Calculated properties

Calculations on an SnS-type monolayer of SnGeSSe (Ge and Se above, Sn and S below) (uniform polarization reversal at fixed lattice, at the transition state) with r2SCAN+rVV10 (remark: not checked against measurements) yield a Sn–Se separation, Sn with coordination 5 of 2.67 Å, a closest Sn–S contact around 5-coordinate Sn of 2.69 Å, a maximum Sn-S distance for Sn with 5 neighbors of 3.30 Å, a Ge–S separation, Ge with coordination 5 of 2.35 Å, a closest Ge–Se contact around 5-coordinate Ge of 2.75 Å and a maximum Ge-Se distance for Ge with 5 neighbors of 3.19 Å.